According to SevenNet-0 (machine-learned potential), PtRh3Ni2Al6 in I4mm, no. 107 has a formation enthalpy of -0.93 eV per atom.
At the DFT-PBEsol level, MgCdZnHgS4 in I-4, no. 82 shows a ρ of 4.826 g/cm3, a mean NN distance of 2.393 angstrom, a unit cell dimension a of 5.687 angstrom, a unit cell dimension c of 11.30 angstrom, an average distance between Hg and its 4 nearest neighbours of 2.553 angstrom and an average distance between Zn and its 4 nearest neighbours of 2.327 angstrom.
At the DFT-HSE06 level, the (110) surface of Nb8Rh in I4/mmm (13.7 Å film) (remark: doubtful: it includes the strain energy of another functional's geometry) shows a γ_surf of 2.63 J m-2.
According to PET-OMat-S (machine-learned potential), Ti3Fe2Ga in P4/mmm, no. 123 has a formation enthalpy of -0.40 eV per atom.
According to PET-OMat-S (machine-learned potential), substitutional Pd on the Ir site (site 2 of 2) in VCrIr6 in P-6m2, no. 187 (1 in every 18 substituted) has a ΔE_sub of 0.65 eV.
According to DFT-PBEsol, the (11-20) V2CoNi2Si4 surface in P3m1, no. 156 (film thickness 7.5 Å) has a γ_surf of 1.98 J m-2.
At the vdW-DF-C09 level, ScPt5Zn4 in P4/mmm, no. 123 shows a DOS within ~0.2 eV of EF of 0.322 states/eV per atom.
At the DFT-PBEsol level, ErAu4 in I4/m, no. 87 shows a net magnetic moment μ of 0.52 μB/atom.
At the DFT-r2SCAN level, the (110) AgCu3 surface in P4/mmm, no. 123 (film thickness 5.7 Å) shows a DOS within ~0.2 eV of EF of 0.349 states/eV per atom.
According to LAK, Cs2CaI3Cl in Immm, no. 71 (remark: doubtful: it includes the strain energy of another functional's geometry) has a formation enthalpy of -2.12 eV per atom.
According to DFT-r2SCAN, a (010) film of CuGeSiP3 (about 8 Å thick (on the ordered crystal's own axes)) has an electron affinity χ of 5.20 eV.
At the DFT-PBEsol level, the (100) surface of RbAgGaF6 in C2 (11.5 Å film) shows a γ_surf of 0.24 J m-2.
At the DFT-HSE06 level, substitutional Au on the Cu site in Cu2CdGeTe4 in I-42m, no. 121 (25% Au doping) (remark: doubtful) shows a computed maximum gap around the Fermi energy of 0.462 eV.
According to DFT-PBEsol, the (10-10) RuRh3 surface in P63/mmc, no. 194 (film thickness 9.3 Å) has a work function φ of 5.19 eV.
According to DFT-PBEsol, a neutral Pb vacancy (next to 3 S and 3 Te) in Pb3S2Te in P-1 (24-atom cell) has a computed maximum gap around the Fermi energy of 0.581 eV and a computed ε(lowest unoccupied) − ε(highest occupied) of 0.000 eV.
At the DFT (LDA) level, Cs2Al2P2S in C2/m, no. 12 shows a computed VBM–CBM gap of 1.72 eV.